Calculated properties

r²SCAN run on FeNi14Sb [P4/mmm] finished: J_s = 0.77 T, spin polarization at E_F = -73 %
r2SCAN+U run on triclinic Ba1 O18 V13 [P-1] finished: bulk modulus = 159 GPa
r2SCAN+U run on monoclinic Cl2 Co1 O6 Se2 Sr2 [P2₁/c] finished: Se–O nearest-neighbor distance = 1.67 Å, Co–O nearest-neighbor distance = 2.09 Å, Co–Cl nearest-neighbor distance = 2.50 Å, Sr–O nearest-neighbor distance = 2.51 Å
r²SCAN run on monoclinic B2 Fe1 Rh2 Ru3 Ti2 [P2/m] finished: Ru–B nearest-neighbor distance = 2.13 Å, Rh–B nearest-neighbor distance = 2.16 Å, Ti–B nearest-neighbor distance = 2.48 Å, Fe–Rh nearest-neighbor distance = 2.54 Å, Fe–Ru nearest-neighbor distance = 2.54 Å
r2SCAN+rVV10 run on MgMoPoO6 [P21212] finished: abs(C_Q) for Mo = 6.24 MHz, highest nuclear quadrupole resonance frequency of molybdenum = 1.85 MHz, V_zz at the Po nucleus = 81.9 ×10²¹ V/m², electric field gradient asymmetry η at the polonium nucleus = 0.95
r²SCAN run on PdAu6Al2 [C2/m] finished: mean atoms-in-molecules (AIM) basin volume for Pd = 16.8 Å^3, mean atoms-in-molecules (AIM) basin volume for Au = 20.3 Å^3, mean atoms-in-molecules (AIM) basin volume for Al = 6.2 Å^3
r²SCAN run on cubic Bi1 Mg1 Pt1 [F-43m] finished: ΔH_f = -0.60 eV/atom
r²SCAN run on rhombohedral La1 Sc1 Zn17 [R3m] finished: plasma energy = 4.01 eV, v_F,rms = 6.68 ×10⁵ m/s, figure of merit ρ_0λ = 21.2 ×10⁻¹⁶ Ω m², lowest plasma frequency ω_p = 3.96 eV, highest plasma frequency ω_p in any direction = 4.11 eV, product of bulk resistivity and mean free path (ρ_0λ) along the optimal axis = 21.0 ×10⁻¹⁶ Ω m²